compound & symmetry & method & result \\
\hline
NpGaCs$_{2}$Br$_{6}$ & C2/m & r²SCAN+rVV10 & shortest Np–Br bond length 2.88 Å; shortest Ga–Br bond length 2.99 Å; shortest Cs–Br bond length 3.58 Å \\
IrLa$_{2}$CaBa & P4/mmm & r²SCAN & shortest La–Ir bond length 2.84 Å; shortest Ca–Ir bond length 3.00 Å; shortest Ba–Ca bond length 4.01 Å \\
Ba7Sb3O2 & I4/mmm & r²SCAN+rVV10 & shortest Ba–O bond length 2.66 Å; shortest Ba–Sb bond length 3.48 Å \\
BiPd$_{2}$Te & Pbcm & r²SCAN & shortest Pd–Te bond length 2.75 Å; shortest Pd–Bi bond length 2.85 Å \\
Cs3SbS3 & P213 & r²SCAN+rVV10 & shortest Sb–S bond length 2.43 Å; shortest Cs–S bond length 3.41 Å \\
GaIn$_{2}$Sc$_{3}$ & P4/mmm & r²SCAN & shortest Sc–Ga bond length 2.93 Å; shortest Sc–In bond length 3.13 Å \\
InAgHf$_{4}$ & Cmmm & r²SCAN & minimum Hf–Hf interatomic distance 3.06 Å; shortest Ag–In bond length 3.07 Å \\
CaRhSi & P4/nmm & r²SCAN & shortest Rh–Si bond length 2.42 Å; shortest Ca–Rh bond length 3.08 Å \\
Sn$_{2}$AgMgLa & I-4m2 & r²SCAN & minimum Sn–Sn interatomic distance 2.81 Å; shortest Ag–Sn bond length 2.83 Å; shortest Mg–Sn bond length 2.83 Å; shortest La–Sn bond length 3.51 Å \\
C$_{16}$H$_{8}$F$_{2}$N$_{2}$O$_{2}$ & P2$_{1}$/c & r²SCAN+rVV10 & shortest H–N bond length 1.02 Å; shortest C–H bond length 1.08 Å; shortest C–O bond length 1.24 Å; shortest C–F bond length 1.36 Å; minimum C–C interatomic distance 1.37 Å \\
Nd$_{2}$LaNa$_{3}$S$_{6}$ & C2/m & r²SCAN+rVV10 & shortest Nd–S bond length 2.84 Å; shortest La–S bond length 2.88 Å; shortest Na–S bond length 2.92 Å \\
Mg3Al13 & Amm2 & r²SCAN & minimum Al–Al interatomic distance 2.82 Å; shortest Mg–Al bond length 2.85 Å \\
C$_{20}$H$_{14}$CuO$_{10}$ & P-1 & r²SCAN+rVV10 & shortest H–O bond length 0.99 Å; shortest H–C bond length 1.08 Å; shortest C–O bond length 1.22 Å; minimum C–C interatomic distance 1.36 Å; shortest Cu–O bond length 1.94 Å \\
Cr$_{3}$Tl$_{2}$S$_{6}$ & C2/m & r²SCAN & shortest Cr–S bond length 2.39 Å; shortest Tl–S bond length 3.08 Å \\
Zn$_{2}$AuSr$_{6}$ & C2/m & r²SCAN & minimum Zn–Zn interatomic distance 2.37 Å; shortest Sr–Au bond length 3.20 Å; shortest Sr–Zn bond length 3.23 Å \\
BaSiH$_{6}$ & R-3m & r²SCAN & shortest Si–H bond length 1.59 Å; shortest Ba–H bond length 2.71 Å \\
Sc$_{2}$YRb$_{3}$Te$_{6}$ & C2/m & r²SCAN+rVV10 & shortest Sc–Te bond length 2.97 Å; shortest Y–Te bond length 3.08 Å; shortest Rb–Te bond length 3.54 Å \\
MgK$_{2}$SiTe$_{4}$ & I-42m & r²SCAN+rVV10 & shortest Si–Te bond length 2.54 Å; shortest Mg–Te bond length 2.82 Å; minimum K–K interatomic distance 3.54 Å \\
Ga$_{2}$PdY$_{5}$ & Pbam & r²SCAN & shortest Y–Pd bond length 2.85 Å; shortest Y–Ga bond length 3.02 Å \\
MgSrSi$_{2}$ & Pnma & r²SCAN & minimum Si–Si interatomic distance 2.34 Å; shortest Mg–Si bond length 2.71 Å; shortest Sr–Si bond length 3.10 Å \\
LaCaNaH$_{6}$ & P3 & r²SCAN & shortest Na–H bond length 2.27 Å; shortest Ca–H bond length 2.28 Å; shortest La–H bond length 2.38 Å \\
InMnYSe$_{3}$ & Cmcm & r²SCAN+rVV10 & shortest Mn–Se bond length 2.48 Å; shortest Y–Se bond length 2.86 Å; shortest In–Se bond length 3.30 Å \\
VMgAgO$_{4}$ & I-4 & r²SCAN & shortest V–O bond length 1.71 Å; shortest Mg–O bond length 1.95 Å; shortest Ag–O bond length 2.35 Å \\
Co$_{3}$Rb$_{2}$F$_{8}$ & C2/m & r²SCAN+U & shortest Co–F bond length 2.02 Å; shortest Rb–F bond length 2.69 Å \\
Pt$_{3}$NiTi & C2/m & r²SCAN & shortest Ni–Pt bond length 2.61 Å; shortest Ti–Pt bond length 2.61 Å \\
Ga$_{4}$Rh$_{3}$ & R-3m & r²SCAN & shortest Rh–Ga bond length 2.50 Å \\
AmTiSiO5 & Cc & r²SCAN+U & shortest Si–O bond length 1.63 Å; shortest Ti–O bond length 1.88 Å; shortest Am–O bond length 2.34 Å \\
Li4 Mn1 Se8 Y3 & R-3m, #166 & r²SCAN & shortest Mn–Se bond length 2.70 Å; shortest Li–Se bond length 2.77 Å; shortest Y–Se bond length 2.83 Å \\
C30H30Gd2N2O16 & P-1 & r²SCAN+rVV10 & shortest H–O bond length 0.98 Å; shortest H–C bond length 1.08 Å; shortest C–O bond length 1.25 Å; shortest N–C bond length 1.32 Å; minimum C–C interatomic distance 1.38 Å; shortest Gd–O bond length 2.36 Å \\
ZrCaRb$_{2}$Se$_{4}$ & P2/m & r²SCAN+rVV10 & shortest Zr–Se bond length 2.69 Å; shortest Ca–Se bond length 2.92 Å; shortest Rb–Se bond length 3.30 Å \\
Sn$_{6}$Ta$_{6}$Zr & P6/mmm & r²SCAN & minimum Ta–Ta interatomic distance 2.85 Å; shortest Ta–Sn bond length 2.89 Å; shortest Zr–Sn bond length 3.08 Å \\
Ga$_{2}$Zr$_{2}$La & I4/mmm & r²SCAN & minimum Ga–Ga interatomic distance 2.54 Å; shortest Zr–Ga bond length 2.88 Å; shortest La–Ga bond length 3.34 Å \\